Computed values

Mg₃Mn₂SnBr₁₈ (P1̄, #2) | HSE (remark: doubtful: it includes the strain energy of another functional's geometry) | energy of mixing from MgSnBr6 and MgMnBr6 in the R-3 structure: 3.092 meV/atom